Simulation summary

| crystal | case | theory | remark | BE(W 4f7/2) relative to the Fermi edge with single-line experimental calibration [eV] | W 4f7/2 relative binding energy (substrate line set to zero) [eV] | initial-state W 4f7/2 chemical shift referenced to the substrate signal [eV] | ΔBE_final(W 4f7/2) vs. substrate peak [eV] |
|---|---|---|---|---|---|---|---|
| bare W(110) | surface W atom (bonded to 2 H and 10 W, and to 2 C of the adsorbate; 0.2 Å above the adsorbate-free surface's top heavy atom) beside intact adsorbed (2,4-dimethylpentadienyl)(ethylcyclopentadienyl)ruthenium, coverage 0.88 per nm² | r2SCAN ΔSCF on r2SCAN+rVV10 geometries | its lab check passed, but had no case like this; partly dissociated, with a bond stretched by over 18% | 31.63 | 0.24 | 0.42 | -0.18 |